Calculations on BiFeO4 (I41md) with r2SCAN+U yield a largest on-site spin moment (sphere-integrated) of 3.99 μ_B, an avg. spin splitting (VBM − 1 eV to VBM) of 0.090 eV, an average spin splitting in the lowest 1 eV of unoccupied states of 0.016 eV and a stabilization energy of the best altermagnetic state over the best competing magnetic state of 15 meV per magnetic atom.

Calculations on MnRh6Cu (P4/mmm) with r2SCAN yield a largest on-site spin moment (sphere-integrated) of 3.65 μ_B.

Calculations on Ca2 Cr2 Cs1 H11 (I4/mmm, No. 139) with r2SCAN yield a largest on-site spin moment (sphere-integrated) of 2.04 μ_B.

Calculations on Cu2 Fe1 O6 Sb1 (P1, No. 1) with r2SCAN+U yield a largest on-site spin moment (sphere-integrated) of 3.96 μ_B.

Calculations on Cl6 Ru1 Tl2 (I4/mmm, No. 139) with r2SCAN+rVV10 yield a largest on-site spin moment (sphere-integrated) of 1.28 μ_B.

Calculations on Tl2NpTe2O8 (P-1) with r2SCAN+U yield a largest on-site spin moment (sphere-integrated) of 0.83 μ_B.

Calculations on Hf3Ti3In2 (Immm) with r2SCAN yield a largest on-site spin moment (sphere-integrated) of 0.78 μ_B.

Calculations on Fe2Ru2Ir5 (C2/m) with r2SCAN yield a largest on-site spin moment (sphere-integrated) of 3.02 μ_B.

Calculations on Ba1 Cr2 S4 (Pmmn, No. 59) with r2SCAN yield a largest on-site spin moment (sphere-integrated) of 2.79 μ_B, an avg. spin splitting (VBM − 1 eV to VBM) of 0.005 eV, an average spin splitting in the lowest 1 eV of unoccupied states of 0.006 eV and a stabilization energy of the best altermagnetic state over the best competing magnetic state of 0.2 meV per magnetic atom.

With r2SCAN+U, we obtain for Cr3O4 (I41/amd) a largest on-site spin moment (sphere-integrated) of 3.02 μ_B, an avg. spin splitting (VBM − 1 eV to VBM) of 0.031 eV, an average spin splitting in the lowest 1 eV of unoccupied states of 0.054 eV and a stabilization energy of the best altermagnetic state over the best competing magnetic state of 5.4 meV per magnetic atom.

With r2SCAN, we obtain for Al8 Cu4 Eu1 (I4/mmm, No. 139) a largest on-site spin moment (sphere-integrated) of 6.73 μ_B.

With r2SCAN, we obtain for Fe5 Hf6 Rh1 (Immm, No. 71) a largest on-site spin moment (sphere-integrated) of 1.33 μ_B.